Calculated properties

We ran r²SCAN+rVV10 on the etch step (*N)2SiF2 + HF(g) → (*N)SiF3 + *NH (HF breaking the Si-N back bond; once the site has reacted with 1 HF) on amorphous Si$_3$N$_4$ surface bearing 4.3 fluorine atoms and 4.3 NH groups per square nanometer (Si site with initial bond lengths Si-F 1.58, 1.58 Å and Si-N 1.72, 1.74 Å, breaking the 1.72 Å bond, 1.16 nm² cell) (remark: one patch of a glass that a learned potential made; one site of one small amorphous model; the surface is metastable, as it has a lower form) and found that its Hirshfeld charge of the reacting Si atom (at the transition state) is 0.55 e, its Hirshfeld charge of the reacting F atom (at the transition state) is -0.21 e and its Hirshfeld charge of the reacting H atom (at the transition state) is 0.10 e.
We ran r²SCAN+rVV10 on the etch step (*NH)2(*O)Si(OH) + HF(g) → (*NH)(*O)SiF(OH) + *NH2 (HF breaking the Si-N back bond) on a-Si$_2$N$_2$O with coverages of 1.7 nm⁻² for NH$_2$, 3.4 nm⁻² for OH and 3.4 nm⁻² for NH (Si site with initial bond lengths Si-O 1.62, 1.66 Å and Si-N 1.70, 1.73 Å, breaking the 1.73 Å bond, 1.18 nm² cell) (remark: one patch of a glass that a learned potential made; one site of one small amorphous model; the surface is metastable, as it has a lower form) and found that its Hirshfeld charge of the reacting Si atom (at the transition state) is 0.53 e, its Hirshfeld charge of the reacting F atom (at the transition state) is -0.35 e and its Hirshfeld charge of the reacting H atom (at the transition state) is 0.10 e.